{"compound": "Ag₅Au₅In", "space_group": "P1̄, triclinic", "method": "DFT (r2SCAN)", "number of electrons in occupied 5p states per In atom": 2.5, "In 5p-band center vs. E_F (occupied states) [eV]": -3.55}
{"compound": "KNH₂SeO₃", "space_group": "P2₁/c, monoclinic", "method": "r2SCAN+rVV10", "calculated minimum direct band gap [eV]": 4.66}
{"compound": "La₂Co₂Zn₂C", "space_group": "C2/m, monoclinic", "method": "DFT (r2SCAN)", "number of electrons in occupied 3d states per Zn atom": 9.9, "Zn 3d-band center vs. E_F (occupied states) [eV]": -7.04, "number of electrons in occupied 2p states per C atom": 3.2, "C 2p-band center vs. E_F (occupied states) [eV]": -3.63}
{"compound": "BaGdCuTeSe₂", "space_group": "Cmcm, orthorhombic", "method": "r2SCAN+rVV10", "energy above hull (E_hull) [meV atom⁻¹]": 31, "cohesive energy of the solid [eV/atom]": 4.78, "mass per unit volume [g/cm³]": 6.27, "ΔH_f (incl. SOC) [eV/atom]": -1.679}